DFT results

rhombohedral Cr3GaSe8V in R3m; r2SCAN; average Bader volume per Ga atom 15.2 Å^3; average Bader volume per Cr atom 10.6 Å^3; average Bader volume per V atom 10.3 Å^3; average Bader volume per Se atom 27.8 Å^3
hexagonal AlC2GeMo4 in P-6m2; r2SCAN; average Bader volume per Mo atom 14.5 Å^3; average Bader volume per Al atom 13.2 Å^3; average Bader volume per Ge atom 16.8 Å^3; average Bader volume per C atom 9.2 Å^3
InAs3O9 in Cc; r2SCAN; average Bader volume per In atom 11.6 Å^3; average Bader volume per As atom 8.0 Å^3; average Bader volume per O atom 17.0 Å^3
4H-AlN in P63mc; r2SCAN; average Bader volume per Al atom 3.8 Å^3; average Bader volume per N atom 17.1 Å^3
tetragonal BHf2Pt2Rh4 in I4/mmm; r2SCAN; average Bader volume per Hf atom 12.2 Å^3; average Bader volume per Rh atom 16.1 Å^3; average Bader volume per Pt atom 18.4 Å^3; average Bader volume per B atom 5.3 Å^3
monoclinic F7Fr2Re in C2/c; r2SCAN; average Bader volume per Fr atom 39.4 Å^3; average Bader volume per Re atom 9.7 Å^3; average Bader volume per F atom 15.1 Å^3
orthorhombic AuEuGe in Imm2; r2SCAN; average Bader volume per Eu atom 19.4 Å^3; average Bader volume per Au atom 26.1 Å^3; average Bader volume per Ge atom 21.3 Å^3
monoclinic BaInO6SrW in C2/c; r²SCAN+U; average Bader volume per Ba atom 21.4 Å^3; average Bader volume per Sr atom 16.7 Å^3; average Bader volume per In atom 11.0 Å^3; average Bader volume per W atom 9.5 Å^3; average Bader volume per O atom 13.2 Å^3
Cs2PbSnI6 in P4/mmm; r²SCAN+rVV10; average Bader volume per Cs atom 47.0 Å^3; average Bader volume per Pb atom 24.9 Å^3; average Bader volume per Sn atom 23.7 Å^3; average Bader volume per I atom 55.1 Å^3
SrPt2InSn in P4/nmm; r2SCAN; average Bader volume per Sr atom 19.3 Å^3; average Bader volume per Pt atom 27.8 Å^3; average Bader volume per In atom 20.9 Å^3; average Bader volume per Sn atom 20.6 Å^3
NiAuBi in F-43m; r2SCAN; average Bader volume per Ni atom 12.7 Å^3; average Bader volume per Au atom 23.3 Å^3; average Bader volume per Bi atom 23.3 Å^3
Heusler Rh2CuSn in Fm-3m; r2SCAN; average Bader volume per Rh atom 16.4 Å^3; average Bader volume per Cu atom 11.1 Å^3; average Bader volume per Sn atom 14.4 Å^3
hexagonal AgGdMg in P-62m; r2SCAN; average Bader volume per Gd atom 21.8 Å^3; average Bader volume per Mg atom 9.7 Å^3; average Bader volume per Ag atom 40.2 Å^3
trigonal CTiV in P3m1; r2SCAN; average Bader volume per Ti atom 10.7 Å^3; average Bader volume per V atom 13.2 Å^3; average Bader volume per C atom 11.7 Å^3
cubic Ir2O7Pb2 in Fd-3m; r2SCAN; average Bader volume per Pb atom 16.4 Å^3; average Bader volume per Ir atom 12.4 Å^3; average Bader volume per O atom 11.1 Å^3
monoclinic Sn2ZnZr8 in C2/m; r2SCAN; average Bader volume per Zr atom 20.1 Å^3; average Bader volume per Zn atom 22.5 Å^3; average Bader volume per Sn atom 29.5 Å^3